DFT results

formula	space group	functional	result
tetragonal NaCoIn5	P4/mmm	DFT-r2SCAN	mean atomic volume 22.2 Å3/atom
tetragonal MgOsO4	I41md	DFT-r2SCAN	density 7.19 g/cm^3; cohesive energy 5.24 eV per atom; Fermi-level density of states 0.259 per eV per atom
rhombohedral BaHfP2	R-3m	DFT-r2SCAN	shear modulus μ 49 GPa; Young's modulus of elasticity 121 GPa
monoclinic Cu2SiTe3	Cc	DFT-r2SCAN	mean atomic volume 26.0 Å3/atom
Li3InBr6	C2/c	r²SCAN+rVV10	density 4.16 g/cm^3; formation energy with respect to competing phases 3 meV per atom; cohesive energy 3.08 eV per atom
Li2SiTeO6	C2	r²SCAN+rVV10	heat of formation -2.10 eV per atom
rhombohedral Ba3Fe2IrO9	R3m	DFT-r2SCAN	heat of formation -2.12 eV per atom
CsTaCl6	F-43m	rev-vdW-DF2	density 3.34 g/cm^3; formation energy with respect to competing phases 30 meV per atom